Simulation summary

Cm4Si3S12 in R3c was studied in r2SCAN, where its closest Si–S contact distance equals 2.11 Å and its d_NN(Cm–S) equals 2.83 Å.
Within r2SCAN, IrTlP2S7 in C2 is found to have a closest P–S contact distance of 2.01 Å, a closest Ir–S contact distance of 2.39 Å and a closest Tl–S contact distance of 3.35 Å.
SnIn4Mg4 in I4/mmm was studied in r2SCAN, where its closest Mg–In contact distance equals 3.17 Å and its closest Mg–Sn contact distance equals 3.19 Å.
Ga4Pb4GeS12 in P-42_1c was studied in r2SCAN, where its closest Ge–S contact distance equals 2.22 Å, its closest Ga–S contact distance equals 2.27 Å and its closest Pb–S contact distance equals 2.81 Å.
PtK2Cl4 in P4/mmm was studied in r²SCAN+rVV10, where its closest Pt–Cl contact distance equals 2.31 Å and its closest K–Cl contact distance equals 3.19 Å.
Within r2SCAN, Zn2Pd9Ta in P4/mmm is found to have a closest Pd–Zn contact distance of 2.69 Å, a NN Pd–Pd separation of 2.74 Å and a closest Ta–Pd contact distance of 2.74 Å.
Within r2SCAN, LaPtZn2Ge in Imm2 is found to have a closest Zn–Ge contact distance of 2.49 Å, a closest Pt–Ge contact distance of 2.53 Å, a NN Zn–Zn separation of 2.53 Å and a closest La–Ge contact distance of 3.29 Å.
RbAgSb2S4 in C2/c was studied in r²SCAN+rVV10, where its closest Sb–S contact distance equals 2.44 Å, its closest Ag–S contact distance equals 2.45 Å and its closest Rb–S contact distance equals 3.47 Å.